Calculated properties

Pt<sub>2</sub>AgTi (P4/mmm, #123) / PET-OMat-S (machine-learned potential) / lowest zone-center optical phonon frequency (negative if imaginary) 84.42 cm⁻¹
GaBNSb (P-6m2, #187) / PBE+D3(BJ) / lowest zone-center optical phonon frequency (negative if imaginary) -192.8 cm⁻¹
hexagonal boron nitride / rev-vdW-DF2 / lowest zone-center optical phonon frequency (negative if imaginary) 36.13 cm⁻¹
hcp Ag (P63/mmc), -1.2% biaxial strain in the (0001) plane / PBE / lowest zone-center optical phonon frequency (negative if imaginary) 61.73 cm⁻¹